First-principles data

zircon-type YAsO4 [I41/amd] was studied in revTPSS, where its calculated E_g equals 4.25 eV.

Within SevenNet-l3i5 (machine-learned potential), HfCoZn [Cmcm] (-0.75% uniaxial strain along [100]) is found to have an elastic strain energy of 0.326 meV/atom and a tension-positive uniaxial stress of -0.902 GPa.